Calculated properties

| crystal | symmetry | system | method | remark | result |
|---|---|---|---|---|---|
| Pd3Cu | - | thin film exposing the (0001) face, about 9 Å thick, with Au for the outermost Cu | r2SCAN meta-GGA | - | N(E) within ~0.2 eV of EF 1.178 states/eV per atom |
| Rh4Co5 | I4/mmm | (110) surface, 10.8 Å film | r2SCAN meta-GGA | - | N(E) within ~0.2 eV of EF 0.958 states/eV per atom; spin polarization near the Fermi level -50.86 %; maximum site-projected spin moment 2.142 μ_B |
| LaAuSi | P-6m2 | - | GGA-PBEsol | - | N(E) within ~0.2 eV of EF 0.688 states/eV per atom; average electron speed at the Fermi level 2.935 10⁵ m/s; modulus of rigidity (Hill average) 42.18 GPa; isotropic Young's modulus in the Voigt–Reuss–Hill (VRH) scheme 110.4 GPa; second-order elastic constant C11 181.3 GPa; second-order elastic constant C12 88.04 GPa |
| FeCo4 | I4/m | - | DFT-LDA | - | N(E) within ~0.2 eV of EF 1.055 states/eV per atom; spin polarization near the Fermi level -74.19 %; maximum site-projected spin moment 2.749 μ_B |
| CaPd4P2 (001) | P42/mnm | 7.4 Å film | GGA-PBEsol | - | N(E) within ~0.2 eV of EF 0.886 states/eV per atom |
| Ti4AuC2As | P-6m2 | - | r2SCAN meta-GGA | - | N(E) within ~0.2 eV of EF 0.675 states/eV per atom |
| Y2Sc3 | I4/mmm | - | GGA-PBEsol | - | N(E) within ~0.2 eV of EF 1.775 states/eV per atom; modulus of rigidity (Hill average) 22.99 GPa; isotropic Young's modulus in the Voigt–Reuss–Hill (VRH) scheme 59.52 GPa; second-order elastic constant C11 85.52 GPa; second-order elastic constant C12 17.98 GPa; second-order elastic constant C13 40.98 GPa |
| Ag2Al (100) | P4/nmm | 10.0 Å film | r2SCAN meta-GGA | doubtful | N(E) within ~0.2 eV of EF 0.334 states/eV per atom |
| Cd2SeTe | P4/nmm | - | vdW-DF3-opt2 | - | N(E) within ~0.2 eV of EF 0.357 states/eV per atom |
| Sc2HfNiCu2Al3 | Amm2 | - | r2SCAN meta-GGA | - | N(E) within ~0.2 eV of EF 0.448 states/eV per atom |
| Y3Al | Pm-3m | (111) surface, 10.9 Å film | HSE06 hybrid DFT | - | N(E) within ~0.2 eV of EF 0.938 states/eV per atom |
| bct tin | I4/mmm | - | HSE06 hybrid DFT | - | N(E) within ~0.2 eV of EF 0.473 states/eV per atom; average electron speed at the Fermi level 17.02 10⁵ m/s |